First-principles data

crystal & symmetry & system & method & remark & result \\
\hline
MoN & Pnma, #62 & Au diffusion via vacancies, on Mo's site, paired with a vacancy of Mo, axes b < c < a & r²SCAN & a structure wasn't relaxed in its final electronic state & Bader charge of Au (at the transition state) 0.38 e; magnetic moment of Au (at the transition state) 0.03 μB; relaxation volume (at the transition state) 4.2 Å³; shortest Au-N distance (at the transition state) 2.19 Å; shortest Au-Mo distance (at the transition state) 2.64 Å \\
an extra Au atom in hydrogenated amorphous silicon carbonitride (SiCN:H) with 39% H & - & charge 0, mean over cells & r²SCAN & the glass is a bond-switching model; charge or spin leaves the guest in some cells & Bader charge of Au (at the start of migration) -0.36 e; net spin moment (at the start of migration) 1 μB; distance from Au to its nearest atom (at the start of migration) 1.74 Å; strain energy of the glass (at the start of migration) 3.16 eV \\
MoC & P-6m2 & added Au atom, having taken the site of one C, which it pushed off & r²SCAN & - & Bader charge of Au -0.57 e; magnetic moment of Au 0 μB; relaxation volume 22.4 Å³; shortest Au-C distance 2.04 Å; shortest Au-Mo distance 2.36 Å \\
Au substituting for W in amorphous W$_{39}$Si$_{23}$N$_{38}$ & - & mean over sites & r²SCAN & a learned potential made the glass & Bader charge of Au -0.53 e; Bader volume of Au 19.6 Å³; magnetic moment of Au 0 μB; distance from Au to its nearest atom 2.25 Å \\
RuSi & Pm-3m, #221 & Au diffusion via vacancies, on Si's site, paired with a vacancy of Si & r²SCAN & - & Bader charge of Au (in the lowest state) -0.44 e; magnetic moment of Au (in the lowest state) 0 μB; relaxation volume (in the lowest state) 1.7 Å³; shortest Au-Ru distance (in the lowest state) 2.60 Å; shortest Au-Si distance (in the lowest state) 2.91 Å \\